| Formula | Symmetry | Functional | Result |
|---|---|---|---|
| Ga$_2$HfOs | Cmcm | r²SCAN | formation energy -0.3 eV per atom |
| Ba$_3$Co$_3$O$_8$ | P2$_1$/m | r²SCAN+U | ρ 6.05 g/cc |
| Cu2B2S3 | R-3c | PBE | volume per atom 13 A^3/atom |
| HfMoSi | P$\bar{6}$2m | PBE | modulus of elasticity in shear 88 GPa; Young's modulus E 229 GPa |